Computed values

At the r²SCAN level, In₆P₄SbAs (space group #8) (biaxially strained by +3% in the (010) plane, cell otherwise fixed) shows an average nearest-neighbor distance of 2.637 Å, a min. Sb–1NN distance of 2.780 Å and a d_max from Sb to its first coordination shell of 2.839 Å. At the PBEsol level, ScGaIn₂S₆ (space group #6) (same cell size and shape as ScGaBi₂S₆) shows an average nearest-neighbor distance of 2.384 Å and an In-site bond length averaged over the 6 nearest neighbours of 2.751 Å.